Formula & System & Functional & Remark & s contribution to the local spin moment in the PAW sphere [electrons] & p-electron spin moment of the atom within its PAW sphere [electrons] \\
\hline
amorphous InGaZnO_x (In/Ga/Zn molar ratio 3/2/1) & O atom (neighbours Ga at 1.83 Å (which has 4 O), In at 2.12 Å (4 O), In at 2.18 Å (6 O); 4.22 Å from the defect) at an O vacancy holding one H (charge 0; as H on metal; the missing O was bonded to 1 In, 1 Ga and 1 Zn; nearest metals Zn at 1.9 Å, Ga at 1.9 Å, In at 2.2 Å, Ga at 3.3 Å and Ga at 3.8 Å) & HSE06 on r2SCAN geometries & a learned potential made the glass; this form is never the stable one in HSE06 & 0.010 & 0.074 \\